gas-phase reaction AlEt2Cl + NH3 → AlEtCl(NH2) + C2H6; PBE0-D3(BJ) (remark: not checked against measurements); enthalpy change of the reaction at 298 K -98.2 kJ mol⁻¹; reaction entropy ΔS_r (298 K, 1 bar) -1 J/(mol K)
Al5Mo (R-3c), interstitial Al; PBEsol + dilute-defect thermodynamics (remark: not checked against measurements; a host atom left its site as it relaxed; may depend on the cell's size); effective defect formation energy in the stoichiometric compound at low temperature 4.52 eV